Calculated properties

TPSS gives orthorhombic NbMo [Imm2] a near-Fermi-level density of states (DOS, window half-width ≈ 0.2 eV) of 0.630 states/eV per atom.
HSE06 predicts that In3Au2Co2Sb3 [P3m1] has a near-Fermi-level density of states (DOS, window half-width ≈ 0.2 eV) of 0.370 states/eV per atom, an arithmetic mean of the Voigt and Reuss shear moduli of 24.46 GPa, an E_VRH of 67.22 GPa, a c11 of 126.9 GPa, a c12 of 83.35 GPa and a c13 of 69.78 GPa.